Calculated properties

r2SCAN predicts that LuO₁₉Ta₇ [P6̄c2, hexagonal] has a shear elastic modulus of 60 GPa and an E of 163 GPa.

r2SCAN predicts that B₄MnTh [Pbam, orthorhombic] has a shear elastic modulus of 164 GPa and an E of 375 GPa.

r2SCAN+rVV10 predicts that ZnAlSbTe [Pmn21] has a shear elastic modulus of 28 GPa and an E of 72 GPa.

r2SCAN+rVV10 predicts that GeMgN₂ [Pca2₁, orthorhombic] has a shear elastic modulus of 90 GPa and an E of 228 GPa.

r2SCAN gives SrCaVMoO6 [Pc] a shear elastic modulus of 92 GPa and an E of 235 GPa.

r2SCAN predicts that InNa₃Pt [P6̄m2, hexagonal] has a shear elastic modulus of 10 GPa and an E of 26 GPa.

LDA predicts that Cl₂N₃Zr₄ [P3̄m1, trigonal] has a shear elastic modulus of 35 GPa and an E of 92 GPa.

r2SCAN predicts that AlPo₆Y₃ [Cmc2₁, orthorhombic] has a shear elastic modulus of 18 GPa and an E of 46 GPa.